DFT results

Y-doped antipolar orthorhombic Pbca HfO2 with 12.5% Y on the cation sites and 3.12% charge-compensating O vacancies on the O sites (clamped to the polar phase's (001) plane at -2% biaxial strain, in its own lowest orientation, one quasi-random Hf28Y4O62 cell) was studied in r²SCAN+rVV10, where its average QTAIM atomic charge of Y equals 2.25 e, its average QTAIM atomic charge of Hf equals 2.72 e and its average QTAIM atomic charge of O equals -1.37 e.